crystal  case  functional  remark  result
3C-SiC (F-43m) with P on 6.25% of the C sites (3.0×10²¹ cm⁻³)  periodic array of neutral dopants, at the undoped r2SCAN lattice, no spin-orbit coupling  r²SCAN  the same calculation in HSE06 missed its lab check  calculated change in the band gap (undoped host with as many electrons in jellium) -0.027 eV; optical effective mass (undoped host with as many electrons in jellium) 0.411 m_e; unscreened plasma energy (undoped host with as many electrons in jellium) 3.18 eV
surface reaction SiH4(ads) + F(ads) → SiH3(ads) + HF(ads) on Mo(110) bearing 7.1 preadsorbed F per nm²  slab cell with a surface area of 1.12 nm²  harmonic transition-state theory on rev-vdW-DF2  this method missed its lab check on clean surfaces' barriers; the layer rearranges into a higher form than its reference, and a lower one may exist; an adsorbed state may be short-lived; it may split as it lands; only an estimate, as no saddle converged  log10 of the forward rate constant in s⁻¹ (200 °C, per site at unit coverages) -0.9; log10 of the forward rate constant in s⁻¹ (300 °C, per site at unit coverages) 1.7; log10 of the forward rate constant in s⁻¹ (400 °C, per site at unit coverages) 3.4
gaseous OsH4⁻  doublet, anion of: osmium tetrahydride  ωB97X-D3(BJ)  -  Hirshfeld charge on the Os atom -0.33 e; least positive Hirshfeld charge on one H atom -0.20 e; most positive Hirshfeld charge on one H atom -0.14 e; Hirshfeld spin population on the Os atom 0.90; lowest Hirshfeld spin population on one H atom 0.01; highest Hirshfeld spin population on one H atom 0.04
thermal ALD of Ni2Si on Ni-terminated δ-Ni2Si(100) (axes b < a < c) from Ni(EtCp)2, then SiH4, then H2  doses: 10 Pa for 2 s then 100 Pa for 10 s then 100 Pa for 10 s, with 5 s purges  a mean-field microkinetic model on optB88-vdW//rev-vdW-DF2 (worse than guessing on published processes)  this model missed its lab check; growth from the precursor alone may be false; the model has no sink for the precursor's carbon, so any that stays limits growth; saturation is unsure, as dense layers rebuild the surface; unlimited, CVD-like growth from an endless supply of gas, off the film's composition, with solid C favoured  net Ni growth per cycle (200 °C) 0.37 atoms/nm²; net Si growth per cycle (200 °C) 0.74 atoms/nm²; net Ni growth per cycle (300 °C) 4.1 atoms/nm²; net Si growth per cycle (300 °C) 8.2 atoms/nm²
SiO2(101) surface (α-cristobalite) bearing 4.9 OH/nm² as single silanols  reaction O-H* + Hf(MeCp)2Me(OMe) → O-Hf(MeCp)2Me* + MeOH (first ligand exchange), in-plane supercell area 1.63 nm²  r²SCAN+rVV10  not checked against measurements  adsorption energy before reaction (negative if bound) -1.11 eV; reaction energy (from the separated reactants to the separated products) -0.70 eV; reaction energy (from the separated reactants to the separated products, at the best site found) -0.83 eV; reaction energy (from the separated reactants to the adsorbed products, before desorption) -1.41 eV; desorption energy of the gaseous product 0.71 eV
free-standing (011) slab of polar orthorhombic (Pca21) HfO2 with 8 cation layers  bulk P along [001], HCl surface density of 3 per 37 Å² on each of the two faces  r²SCAN+rVV10  not checked against measurements; it may have no barrier to the lower form; only metastable  spacing between cation layers 1 and 2 (counted from the polarization's positive face) 1.696 Å; spacing between cation layers 2 and 3 (counted from the polarization's positive face) 1.817 Å; spacing between cation layers 3 and 4 (counted from the polarization's positive face) 1.799 Å; spacing between cation layers 4 and 5 (counted from the polarization's positive face) 1.772 Å; spacing between cation layers 5 and 6 (counted from the polarization's positive face) 1.819 Å; spacing between cation layers 6 and 7 (counted from the polarization's positive face) 1.849 Å
bond cleavage in gaseous SrCl2⁻ yielding SrCl⁻ and a neutral Cl atom  -  ωB97M-V//ωB97X-D3(BJ)  not checked against measurements  dissociation energy at 0 K 4.76 eV
gas-phase dissociative ionization e⁻ + GeEtCl3 → GeEtCl2 + Cl⁺ + 2 e⁻  -  ωB97M-V//ωB97X-D3(BJ)  not checked against measurements  thermochemical threshold energy at 0 K 16.99 eV